Relaxed structures from a DFT study of Cu on Ga's site at the threading edge (a-type) dislocation in GaN (P63mc)

They can include metastable forms and reference structures, such as a clean host or a free molecule. Learned potentials proposed many of the starting structures, and made any amorphous part.

The defect in the dipole's cell (CuGa339N340), relaxed in r2SCAN:
680
Lattice="27.1075 0 -0.0001 1.6682 27.6389 -0.0003 0 0 10.3674" pbc="T T T"
Ga 22.802 0.191 0.001
Ga 26.221 0.361 0.002
Ga 2.522 0.54 0
Ga 5.92 0.693 -0.001
Ga 9.281 0.689 -0.001
Ga 22.708 11.135 -0.001
Ga 19.637 11.17 -0.001
Ga 21.182 13.899 -0.001
Ga 24.227 13.927 -0.001
Ga 4.548 17.344 -0.001
Ga 26.89 19.875 0.002
Ga 2.9 20.051 0.001
Ga 28.2 22.695 0.001
Ga 22.775 25.033 0.008
Ga 19.331 25.187 0.001
Ga 26.285 25.273 0.01
Ga 2.574 25.443 0
Ga 25.05 22.577 0.109
Cu 24.112 19.318 0.271
N 18.032 8.435 1.947
N 21.16 8.37 1.947
N 24.298 8.401 1.946
N 27.41 8.532 1.945
N 14.944 8.585 1.945
N 3.332 8.764 1.937
N 11.93 8.801 1.935
N 6.155 9.167 1.888
N 9.114 9.191 1.885
N 22.706 11.149 1.939
N 19.641 11.18 1.939
N 16.613 11.338 1.941
N 25.759 11.255 1.938
N 1.644 11.495 1.938
N 13.622 11.55 1.938
N 4.581 11.797 1.922
N 10.689 11.829 1.921
N 7.632 11.932 1.916
N 21.181 13.909 1.928
N 24.211 13.957 1.929
N 18.184 14.081 1.936
N 27.174 14.236 1.937
N 15.206 14.31 1.939
N 3.045 14.487 1.932
N 12.227 14.531 1.934
N 6.091 14.639 1.931
N 9.178 14.653 1.931
N 22.695 16.607 1.901
N 19.738 16.787 1.926
N 25.595 16.977 1.938
N 16.788 17.067 1.94
N 1.486 17.2 1.936
N 13.786 17.262 1.939
N 4.538 17.356 1.939
N 7.633 17.418 1.939
N 10.73 17.386 1.939
N 21.318 19.446 1.891
N 18.463 19.804 1.927
N 26.909 19.893 1.938
N 15.435 19.985 1.939
N 2.904 20.054 1.943
N 6.046 20.148 1.945
N 12.339 20.109 1.944
N 9.201 20.167 1.945
N 24.956 22.506 1.949
N 19.453 0.145 1.967
N 22.802 0.163 1.969
N 16.072 0.285 1.965
N 26.221 0.329 1.964
N 2.521 0.506 1.964
N 12.671 0.489 1.964
N 5.919 0.671 1.968
N 9.281 0.668 1.969
N 17.822 2.914 1.961
N 21.132 2.869 1.961
N 24.457 2.917 1.962
N 0.731 3.063 1.962
N 14.469 3.058 1.962
N 4.147 3.257 1.967
N 11.064 3.265 1.967
N 7.608 3.453 1.98
N 19.518 5.619 1.956
N 22.773 5.61 1.956
N 16.257 5.707 1.957
N 26.051 5.685 1.957
N 2.274 5.848 1.961
N 12.949 5.874 1.961
N 5.689 6.123 1.973
N 9.54 6.15 1.972
N 23.849 19.811 2.019
N 20.771 22.34 1.968
N 17.391 22.603 1.956
N 28.204 22.676 1.952
N 4.36 22.821 1.953
N 14.11 22.776 1.954
N 7.613 22.89 1.953
N 10.858 22.875 1.954
N 22.793 25.002 1.979
N 19.341 25.142 1.97
N 26.282 25.243 1.967
N 2.575 25.413 1.96
N 15.929 25.365 1.961
N 12.574 25.538 1.961
N 5.934 25.559 1.96
N 9.255 25.607 1.961
Ga 19.469 2.001 2.59
Ga 22.798 2.016 2.591
Ga 16.116 2.13 2.591
Ga 26.178 2.163 2.592
Ga 2.476 2.343 2.594
Ga 12.726 2.33 2.593
Ga 5.906 2.528 2.597
Ga 9.307 2.527 2.597
Ga 21.142 4.713 2.59
Ga 17.867 4.759 2.59
Ga 24.426 4.759 2.59
Ga 0.646 4.896 2.591
Ga 14.563 4.897 2.59
Ga 4.038 5.091 2.596
Ga 11.183 5.104 2.594
Ga 7.604 5.317 2.634
Ga 22.738 7.449 2.592
Ga 16.436 7.546 2.592
Ga 19.576 7.459 2.592
Ga 25.897 7.521 2.592
Ga 1.91 7.669 2.593
Ga 13.344 7.698 2.592
Ga 4.929 7.886 2.593
Ga 10.339 7.91 2.591
Ga 21.165 10.202 2.592
Ga 24.262 10.233 2.592
Ga 18.082 10.271 2.592
Ga 15.047 10.429 2.59
Ga 27.328 10.368 2.592
Ga 3.218 10.604 2.587
Ga 12.056 10.642 2.586
Ga 6.138 10.959 2.586
Ga 9.138 10.978 2.585
Ga 19.638 13.002 2.59
Ga 22.708 12.968 2.591
Ga 25.766 13.08 2.59
Ga 16.629 13.176 2.589
Ga 1.635 13.338 2.587
Ga 13.647 13.394 2.587
Ga 4.607 13.609 2.588
Ga 10.673 13.639 2.588
Ga 7.638 13.73 2.588
Ga 21.169 15.707 2.589
Ga 24.24 15.761 2.588
Ga 18.185 15.908 2.588
Ga 27.17 16.08 2.587
Ga 15.225 16.155 2.588
Ga 3.054 16.312 2.589
Ga 12.225 16.358 2.589
Ga 6.101 16.456 2.589
Ga 9.175 16.47 2.589
Ga 22.691 18.348 2.605
Ga 19.789 18.598 2.574
Ga 25.468 18.829 2.606
Ga 16.884 18.911 2.586
Ga 1.402 19.031 2.584
Ga 13.851 19.097 2.587
Ga 4.5 19.183 2.588
Ga 7.629 19.245 2.588
Ga 10.756 19.215 2.588
Ga 22.182 21.044 2.597
Ga 18.965 21.592 2.58
Ga 26.587 21.717 2.564
Ga 15.694 21.807 2.583
Ga 2.763 21.883 2.582
Ga 12.456 21.939 2.586
Ga 6.003 21.98 2.586
Ga 9.23 21.999 2.587
Ga 21.019 24.181 2.589
Ga 24.595 24.252 2.579
Ga 17.573 24.429 2.586
Ga 28.027 24.502 2.581
Ga 14.21 24.61 2.587
Ga 4.287 24.654 2.587
Ga 7.604 24.727 2.588
Ga 10.898 24.712 2.588
Ga 22.796 26.884 2.59
Ga 19.4 26.993 2.59
Ga 26.216 27.068 2.587
Ga 2.522 27.246 2.59
Ga 15.995 27.202 2.59
Ga 5.917 27.402 2.591
Ga 12.61 27.382 2.59
Ga 9.266 27.454 2.591
Ga 7.642 8.449 2.715
N 21.143 4.728 4.548
N 17.87 4.773 4.549
N 24.426 4.778 4.548
N 0.641 4.921 4.549
N 14.569 4.915 4.55
N 16.445 7.54 4.537
N 19.578 7.459 4.539
N 22.737 7.452 4.539
N 25.891 7.522 4.537
N 1.893 7.662 4.531
N 13.365 7.685 4.531
N 4.897 7.862 4.522
N 10.377 7.881 4.52
N 7.645 8.155 4.508
N 21.164 10.194 4.534
N 24.267 10.225 4.533
N 18.076 10.256 4.533
N 15.042 10.408 4.532
N 27.337 10.353 4.531
N 3.229 10.584 4.527
N 12.049 10.62 4.526
N 6.154 10.915 4.504
N 9.126 10.936 4.502
N 19.628 12.984 4.527
N 22.712 12.956 4.527
N 25.784 13.062 4.526
N 16.615 13.154 4.53
N 1.653 13.316 4.528
N 13.631 13.37 4.53
N 4.624 13.585 4.521
N 10.659 13.615 4.521
N 7.64 13.709 4.516
N 21.162 15.687 4.514
N 24.254 15.741 4.513
N 18.174 15.887 4.525
N 15.212 16.13 4.531
N 27.184 16.059 4.527
N 3.068 16.294 4.529
N 12.214 16.338 4.53
N 6.107 16.442 4.527
N 9.171 16.456 4.528
N 22.7 18.324 4.5
N 19.774 18.577 4.497
N 25.506 18.809 4.534
N 16.879 18.888 4.53
N 1.417 19.019 4.53
N 13.846 19.082 4.535
N 4.507 19.176 4.535
N 7.63 19.24 4.536
N 10.753 19.206 4.536
N 22.202 21.094 4.544
N 26.631 21.71 4.528
N 15.699 21.808 4.547
N 2.767 21.887 4.544
N 12.458 21.943 4.545
N 6.004 21.986 4.544
N 9.231 22.004 4.544
N 24.593 24.319 4.547
N 19.469 2.023 4.555
N 22.802 2.042 4.555
N 16.115 2.157 4.554
N 26.179 2.197 4.553
N 2.478 2.378 4.557
N 12.725 2.36 4.557
N 9.306 2.55 4.567
N 5.908 2.552 4.567
N 4.034 5.119 4.559
N 11.188 5.127 4.559
N 7.607 5.328 4.592
N 18.975 21.592 4.55
N 21.025 24.216 4.565
N 17.577 24.455 4.554
N 28.031 24.533 4.552
N 14.211 24.63 4.552
N 4.289 24.677 4.551
N 7.605 24.744 4.551
N 10.898 24.728 4.551
N 22.799 26.91 4.565
N 19.399 27.025 4.558
N 26.218 27.11 4.554
N 15.993 27.233 4.555
N 2.525 27.283 4.554
N 5.92 27.429 4.557
N 12.608 27.407 4.557
N 9.267 27.476 4.557
Ga 19.451 0.171 5.182
Ga 22.803 0.195 5.185
Ga 16.07 0.314 5.182
Ga 26.225 0.367 5.186
Ga 2.524 0.542 5.184
Ga 12.671 0.519 5.182
Ga 5.92 0.694 5.183
Ga 9.282 0.689 5.183
Ga 17.821 2.935 5.18
Ga 21.133 2.889 5.181
Ga 24.459 2.944 5.181
Ga 0.731 3.096 5.182
Ga 14.469 3.084 5.18
Ga 4.149 3.291 5.181
Ga 11.065 3.296 5.18
Ga 7.609 3.463 5.182
Ga 19.52 5.627 5.179
Ga 22.772 5.621 5.179
Ga 16.261 5.714 5.177
Ga 26.048 5.699 5.178
Ga 2.268 5.862 5.173
Ga 12.957 5.883 5.171
Ga 5.691 6.149 5.169
Ga 9.537 6.178 5.168
Ga 18.033 8.426 5.181
Ga 21.16 8.366 5.182
Ga 24.297 8.396 5.182
Ga 27.407 8.521 5.181
Ga 14.949 8.569 5.181
Ga 3.326 8.743 5.18
Ga 11.94 8.777 5.178
Ga 6.19 9.111 5.159
Ga 9.087 9.135 5.157
Ga 22.708 11.138 5.183
Ga 19.634 11.165 5.183
Ga 25.77 11.24 5.182
Ga 16.603 11.319 5.181
Ga 1.657 11.473 5.178
Ga 13.613 11.526 5.178
Ga 4.603 11.769 5.174
Ga 10.671 11.8 5.174
Ga 7.635 11.908 5.172
Ga 21.173 13.891 5.184
Ga 24.224 13.941 5.183
Ga 18.17 14.061 5.181
Ga 27.192 14.212 5.177
Ga 15.191 14.285 5.179
Ga 3.065 14.464 5.18
Ga 12.212 14.508 5.18
Ga 6.101 14.623 5.178
Ga 9.173 14.637 5.178
Ga 22.693 16.584 5.189
Ga 19.732 16.774 5.181
Ga 25.606 16.941 5.177
Ga 16.778 17.043 5.18
Ga 1.499 17.183 5.182
Ga 13.777 17.243 5.182
Ga 4.546 17.344 5.182
Ga 7.635 17.41 5.181
Ga 10.725 17.374 5.182
Ga 21.312 19.444 5.159
Ga 23.895 19.618 5.231
Ga 18.467 19.783 5.184
Ga 26.935 19.892 5.189
Ga 15.438 19.973 5.183
Ga 2.912 20.05 5.184
Ga 6.05 20.149 5.182
Ga 12.34 20.104 5.182
Ga 9.203 20.166 5.182
Ga 20.799 22.347 5.168
Ga 17.406 22.615 5.173
Ga 28.22 22.705 5.19
Ga 4.362 22.838 5.183
Ga 14.116 22.788 5.179
Ga 7.614 22.902 5.181
Ga 10.861 22.885 5.181
Ga 22.786 25.036 5.195
Ga 19.343 25.171 5.184
Ga 26.298 25.294 5.197
Ga 2.579 25.449 5.184
Ga 15.932 25.391 5.182
Ga 5.936 25.584 5.182
Ga 9.257 25.626 5.182
Ga 12.575 25.559 5.181
Ga 25.124 22.643 5.293
N 16.07 0.287 7.148
N 26.221 0.331 7.148
N 2.521 0.507 7.147
N 12.671 0.49 7.148
N 17.822 2.914 7.145
N 21.132 2.87 7.144
N 24.457 2.917 7.145
N 0.731 3.064 7.145
N 14.468 3.059 7.146
N 19.518 5.619 7.139
N 22.773 5.61 7.139
N 16.257 5.707 7.141
N 26.051 5.685 7.141
N 2.274 5.848 7.145
N 12.949 5.874 7.145
N 18.032 8.435 7.131
N 21.16 8.37 7.131
N 24.297 8.401 7.13
N 27.41 8.532 7.128
N 14.944 8.586 7.129
N 3.332 8.763 7.12
N 11.93 8.801 7.119
N 6.156 9.167 7.072
N 9.114 9.191 7.069
N 19.641 11.181 7.124
N 22.706 11.15 7.122
N 16.613 11.339 7.125
N 25.759 11.255 7.122
N 1.645 11.493 7.12
N 13.622 11.55 7.121
N 4.581 11.797 7.106
N 10.689 11.829 7.105
N 7.633 11.932 7.1
N 21.18 13.913 7.114
N 24.212 13.96 7.112
N 18.184 14.082 7.12
N 27.177 14.232 7.118
N 15.206 14.31 7.122
N 3.047 14.485 7.117
N 12.227 14.531 7.118
N 6.092 14.638 7.114
N 9.179 14.652 7.115
N 22.694 16.612 7.098
N 19.735 16.793 7.111
N 25.605 16.967 7.107
N 16.785 17.066 7.122
N 1.492 17.2 7.121
N 13.785 17.262 7.123
N 4.541 17.356 7.122
N 7.635 17.418 7.122
N 10.73 17.386 7.123
N 21.299 19.446 7.072
N 23.931 19.744 7.116
N 18.452 19.802 7.123
N 26.95 19.905 7.118
N 15.429 19.985 7.126
N 2.916 20.054 7.128
N 6.051 20.149 7.129
N 12.337 20.109 7.128
N 9.202 20.167 7.129
N 20.735 22.358 7.125
N 24.986 22.522 7.113
N 17.38 22.608 7.133
N 28.211 22.68 7.139
N 4.363 22.822 7.137
N 14.106 22.777 7.136
N 7.613 22.891 7.137
N 10.857 22.875 7.137
N 2.577 25.415 7.144
N 15.927 25.367 7.144
N 12.573 25.539 7.144
N 5.934 25.56 7.144
N 9.255 25.608 7.145
N 19.453 0.145 7.152
N 22.802 0.164 7.152
N 5.919 0.671 7.152
N 9.28 0.668 7.152
N 4.147 3.257 7.15
N 11.064 3.265 7.15
N 7.608 3.454 7.164
N 5.689 6.123 7.156
N 9.539 6.151 7.155
N 22.791 25 7.166
N 19.336 25.147 7.151
N 26.284 25.249 7.154
Ga 22.743 18.393 7.732
Ga 25.49 18.839 7.739
Ga 19.469 2.001 7.774
Ga 22.797 2.016 7.775
Ga 16.115 2.131 7.774
Ga 26.178 2.164 7.776
Ga 2.476 2.344 7.778
Ga 12.725 2.331 7.777
Ga 5.906 2.528 7.781
Ga 9.307 2.528 7.78
Ga 21.142 4.713 7.774
Ga 17.868 4.759 7.773
Ga 24.426 4.759 7.774
Ga 0.646 4.896 7.775
Ga 14.563 4.898 7.773
Ga 4.038 5.091 7.78
Ga 11.182 5.104 7.778
Ga 7.604 5.317 7.817
Ga 22.738 7.45 7.775
Ga 16.436 7.547 7.775
Ga 19.576 7.459 7.775
Ga 25.897 7.522 7.776
Ga 1.91 7.669 7.777
Ga 13.344 7.699 7.776
Ga 4.929 7.886 7.777
Ga 10.339 7.91 7.775
Ga 21.166 10.203 7.775
Ga 24.262 10.234 7.775
Ga 18.082 10.271 7.776
Ga 15.047 10.429 7.774
Ga 27.328 10.368 7.775
Ga 3.219 10.602 7.771
Ga 12.056 10.641 7.77
Ga 6.138 10.958 7.77
Ga 9.139 10.978 7.769
Ga 19.639 13.004 7.774
Ga 22.709 12.971 7.773
Ga 25.767 13.081 7.772
Ga 16.629 13.177 7.773
Ga 1.636 13.335 7.769
Ga 13.647 13.394 7.77
Ga 4.608 13.608 7.772
Ga 10.673 13.639 7.772
Ga 7.639 13.729 7.771
Ga 21.171 15.716 7.771
Ga 24.246 15.768 7.769
Ga 18.185 15.911 7.772
Ga 27.172 16.077 7.763
Ga 15.224 16.154 7.771
Ga 3.058 16.311 7.772
Ga 12.225 16.357 7.773
Ga 6.102 16.455 7.773
Ga 9.175 16.47 7.773
Ga 19.792 18.603 7.779
Ga 16.879 18.909 7.773
Ga 1.415 19.031 7.773
Ga 13.848 19.096 7.773
Ga 4.506 19.182 7.772
Ga 7.631 19.245 7.772
Ga 10.755 19.214 7.773
Ga 22.065 21.06 7.815
Ga 18.939 21.598 7.764
Ga 26.592 21.712 7.753
Ga 15.687 21.808 7.765
Ga 2.766 21.883 7.767
Ga 12.454 21.94 7.769
Ga 6.004 21.98 7.77
Ga 9.23 21.999 7.771
Ga 21.007 24.189 7.775
Ga 24.593 24.248 7.772
Ga 17.568 24.433 7.77
Ga 28.027 24.503 7.766
Ga 14.208 24.611 7.771
Ga 4.288 24.655 7.771
Ga 7.604 24.727 7.772
Ga 10.898 24.712 7.772
Ga 22.796 26.884 7.775
Ga 19.397 26.997 7.773
Ga 26.217 27.07 7.775
Ga 2.523 27.247 7.775
Ga 15.994 27.204 7.773
Ga 5.917 27.402 7.775
Ga 12.61 27.383 7.774
Ga 9.266 27.455 7.775
Ga 7.642 8.449 7.899
N 25.553 18.691 9.649
N 19.469 2.025 9.739
N 22.802 2.04 9.739
N 16.113 2.161 9.738
N 26.178 2.193 9.737
N 2.477 2.376 9.741
N 12.724 2.362 9.741
N 21.143 4.727 9.732
N 17.87 4.774 9.732
N 24.425 4.777 9.732
N 0.641 4.918 9.733
N 14.568 4.917 9.733
N 4.034 5.117 9.742
N 11.187 5.128 9.742
N 16.445 7.542 9.72
N 19.578 7.459 9.723
N 22.737 7.451 9.723
N 25.891 7.521 9.72
N 1.893 7.659 9.715
N 13.366 7.686 9.715
N 4.898 7.86 9.705
N 10.377 7.882 9.704
N 7.646 8.155 9.692
N 21.164 10.194 9.717
N 24.267 10.223 9.716
N 18.078 10.26 9.717
N 27.339 10.349 9.714
N 15.044 10.411 9.716
N 3.232 10.58 9.71
N 12.05 10.621 9.71
N 6.156 10.915 9.688
N 9.127 10.937 9.686
N 19.635 12.993 9.711
N 22.712 12.953 9.709
N 25.788 13.053 9.709
N 16.621 13.16 9.714
N 1.663 13.304 9.711
N 13.635 13.371 9.714
N 4.627 13.584 9.704
N 10.661 13.616 9.704
N 7.642 13.709 9.7
N 21.182 15.704 9.698
N 24.265 15.721 9.698
N 18.196 15.901 9.71
N 27.211 16.023 9.706
N 15.222 16.133 9.716
N 3.073 16.293 9.712
N 12.219 16.339 9.714
N 6.109 16.442 9.711
N 9.173 16.456 9.712
N 22.826 18.357 9.655
N 19.888 18.605 9.703
N 16.918 18.888 9.718
N 1.398 19.015 9.722
N 13.861 19.082 9.721
N 4.499 19.176 9.721
N 7.629 19.24 9.72
N 10.758 19.206 9.72
N 22.071 21.218 9.691
N 18.929 21.612 9.732
N 26.605 21.696 9.719
N 15.687 21.809 9.729
N 2.758 21.884 9.728
N 12.455 21.942 9.729
N 6 21.986 9.728
N 9.229 22.004 9.728
N 20.996 24.249 9.749
N 24.579 24.29 9.74
N 17.567 24.461 9.738
N 28.025 24.525 9.736
N 14.207 24.63 9.736
N 4.286 24.675 9.735
N 7.604 24.744 9.735
N 10.897 24.728 9.735
N 22.799 26.91 9.749
N 19.392 27.037 9.741
N 26.213 27.098 9.741
N 15.99 27.237 9.739
N 2.523 27.278 9.738
N 5.919 27.428 9.74
N 12.607 27.408 9.741
N 9.266 27.476 9.741
N 9.305 2.55 9.751
N 5.907 2.551 9.75
N 7.607 5.328 9.776
Ga 6.19 9.11 10.343
Ga 9.088 9.135 10.341
Ga 21.474 19.527 10.346
Ga 19.45 0.172 10.365
Ga 16.066 0.32 10.366
Ga 12.669 0.52 10.366
Ga 17.821 2.936 10.364
Ga 21.133 2.889 10.365
Ga 24.458 2.942 10.365
Ga 0.73 3.093 10.365
Ga 14.468 3.086 10.364
Ga 4.148 3.29 10.365
Ga 11.064 3.297 10.364
Ga 7.608 3.463 10.366
Ga 19.52 5.627 10.363
Ga 22.772 5.62 10.363
Ga 16.262 5.716 10.36
Ga 26.048 5.697 10.361
Ga 2.267 5.86 10.357
Ga 12.956 5.884 10.355
Ga 5.691 6.148 10.353
Ga 9.537 6.179 10.352
Ga 18.034 8.428 10.365
Ga 21.159 8.366 10.365
Ga 24.297 8.395 10.365
Ga 27.408 8.518 10.365
Ga 14.95 8.571 10.364
Ga 3.327 8.74 10.364
Ga 11.94 8.778 10.362
Ga 25.771 11.233 10.366
Ga 16.606 11.322 10.365
Ga 1.661 11.466 10.362
Ga 13.614 11.527 10.362
Ga 4.604 11.768 10.358
Ga 10.672 11.8 10.358
Ga 7.636 11.908 10.356
Ga 18.178 14.07 10.365
Ga 27.203 14.191 10.362
Ga 15.195 14.287 10.363
Ga 3.067 14.462 10.362
Ga 12.214 14.509 10.363
Ga 6.102 14.623 10.362
Ga 9.174 14.637 10.362
Ga 22.719 16.597 10.355
Ga 19.756 16.796 10.366
Ga 25.637 16.887 10.358
Ga 16.79 17.045 10.365
Ga 1.501 17.174 10.364
Ga 13.783 17.243 10.366
Ga 7.637 17.41 10.365
Ga 10.728 17.374 10.366
Ga 18.522 19.788 10.359
Ga 15.459 19.971 10.364
Ga 6.047 20.148 10.366
Ga 12.348 20.103 10.366
Ga 9.204 20.166 10.366
Ga 20.732 22.382 10.352
Ga 17.383 22.619 10.362
Ga 4.356 22.835 10.366
Ga 14.11 22.787 10.364
Ga 7.612 22.901 10.365
Ga 10.859 22.884 10.365
Ga 15.928 25.395 10.365
Ga 5.934 25.582 10.366
Ga 9.256 25.626 10.366
Ga 12.573 25.559 10.365
